DFT results

1. BaLa2PdO5 (P4/mbm): r2SCAN distance to the next valence band 0.00 eV
2. Zr<sub>4</sub>RuN<sub>2</sub> (#63): r2SCAN plasma frequency 3.14 eV, rms Fermi velocity 3.49 ×10⁵ m/s, resistivity times mean free path 18.7 ×10⁻¹⁶ Ω m², lowest plasma frequency 2.72 eV, highest plasma frequency 3.82 eV, resistivity times mean free path along best axis 13.1 ×10⁻¹⁶ Ω m²
3. PrNdO2Cl2 (P4mm): r2SCAN formation energy -3.38 eV per atom
4. Mn$_{2}$O$_{7}$Sr$_{2}$Y (P2$_{1}$/m): r2SCAN+U magnetic moment 0.58 μB per atom
5. Cu(IO3)(OH) (Pnma): r2SCAN+rVV10 mean spins with what they induce (Cu) 1 μB
6. LaPt<sub>2</sub>Cu (#166): r2SCAN unscreened plasma energy of free electrons 3.11 eV, least unscreened plasma energy over polarisations 2.62 eV, lowest plasmon 12.77 eV, plasmonic quality −ε1/ε2 at 633 nm 0.12, sunlight absorbed by an opaque piece 41 %, daylight through a 10 nm film 22 %
7. K<sub>3</sub>Li<sub>2</sub>CuF<sub>8</sub> (#164): r2SCAN hole mass (in the ab plane) 14 m_e
8. Y<sub>3</sub>NiAg (#12): r2SCAN plasma frequency 2.49 eV, rms Fermi velocity 2.61 ×10⁵ m/s, resistivity times mean free path 22.6 ×10⁻¹⁶ Ω m², lowest plasma frequency 1.94 eV, highest plasma frequency 3.17 eV, resistivity times mean free path along best axis 15.3 ×10⁻¹⁶ Ω m²